First-principles data

Formula; Symmetry; Theory; Average volume per atom [Å^3/atom]
Pb3CdS2Se2; R3m; r²SCAN+SOC; 26